Simulation summary

| compound | method | longest Al–Cl bond in the adsorbed species [Å] |
|---|---|---|
| AlCpCl2 adsorbed on Al/Cu-terminated θ-CuAl2(101) | rev-vdW-DF2 | 2.32 |